We ran PET-OMat-S (machine-learned potential) on Y6Co3Pd2AuC3 in C2/m and found that its bulk modulus B is 112 GPa. When Fe2P2TaV in No. 31 is calculated with PET-OMat-S (machine-learned potential), the bulk modulus B is 243 GPa. We ran PET-OMAD-S (machine-learned potential) on Al2C2V3W in No. 156 and found that its bulk modulus B is 177 GPa. We ran GGA-PBEsol on MgPdAuZn in F-43m and found that its bulk modulus B is 125 GPa. When CaHgI2 in No. 166 is calculated with GGA-PBEsol (remark: doubtful: it relaxed to a cell whose proportions differ from the given one's by over 8%), the bulk modulus B is 8 GPa. We ran r²SCAN on BiNbTi2Zr4 in No. 38 and found that its bulk modulus B is 104 GPa. When MoSe4V in No. 51 is calculated with rVV10, the bulk modulus B is 47 GPa. We ran LDA on ordered Mg0.4Zn0.6S0.2Te0.8 in No. 160 and found that its bulk modulus B is 51 GPa. When Zn2Al2InMnS8 in C2/m is calculated with PET-OMat-S (machine-learned potential), the bulk modulus B is 72 GPa. When ordered Hf0.5Ti0.5N in No. 141 is calculated with PET-OMat-S (machine-learned potential), the bulk modulus B is 257 GPa. We ran r²SCAN on Ga2SeSi in No. 122 and found that its bulk modulus B is 64 GPa. We ran r²SCAN on AsBa3La3P2Se3 in No. 8 and found that its bulk modulus B is 53 GPa. When FrHO in Cmc21 is calculated with r²SCAN, the bulk modulus B is 20 GPa. We ran EAM (force field) on Ag2AlPd2 in No. 139 (remark: doubtful: it relaxed to a cell whose proportions differ from the given one's by over 8%) and found that its bulk modulus B is 126 GPa. We ran PET-OMat-S+D3(BJ) (machine-learned potential) on AlCoLiNb in No. 216 and found that its bulk modulus B is 153 GPa. When B2CoFe in No. 38 is calculated with PET-OMat-S (machine-learned potential), the bulk modulus B is 281 GPa. When ordered Mg0.5Hg0.5O in No. 166 is calculated with GGA-PBEsol, the bulk modulus B is 103 GPa. When YMnGe in P4/nmm is calculated with GGA-PBEsol, the bulk modulus B is 98 GPa. We ran GGA-PBEsol on CaCu4Mg4Sc in No. 2 and found that its bulk modulus B is 56 GPa. When MoGeSi in P4/nmm is calculated with GGA-PBEsol, the bulk modulus B is 188 GPa. When YScCSe in P63mc is calculated with PET-OMat-S (machine-learned potential), the bulk modulus B is 103 GPa. When Ag6Cu2Fe in No. 69 is calculated with MACE-MPA-0 (machine-learned potential), the bulk modulus B is 95 GPa. When Ca4GeSe5 in No. 79 is calculated with PET-OMAD-S (machine-learned potential), the bulk modulus B is 48 GPa. We ran GGA-PBEsol on TaNbP2 in Pc and found that its bulk modulus B is 211 GPa.